Cl at the Σ3 (111) symmetric tilt boundary about [11̄0] in bcc W, 1.44 solute atoms per nm² by DFT (r2SCAN) (remark: this method missed its lab check) → ΔE_seg of the lowest-energy segregation site vs. the most stable bulk W site (negative = favourable) -2.49 eV